{"formula": "TiZrSe2Te2", "sg": "Pm", "case": "two-dimensional crystal, 2-layer stack", "xc": "DFT-LDA", "N(E) within ~0.2 eV of EF [states/eV per atom]": 0.289}
{"formula": "Ti2Zr2C3", "sg": "C2/m", "xc": "r2SCAN meta-GGA", "N(E) within ~0.2 eV of EF [states/eV per atom]": 0.389}
{"formula": "LaLiGe2(001) surface", "sg": "Pnma", "case": "t_film = 21.5 Å", "xc": "r2SCAN+SOC", "N(E) within ~0.2 eV of EF [states/eV per atom]": 0.232}
{"formula": "CaYRh2", "sg": "P4/mmm", "case": "(110) surface, 7.1 Å film", "xc": "r2SCAN+D3(BJ)-ATM", "N(E) within ~0.2 eV of EF [states/eV per atom]": 0.678}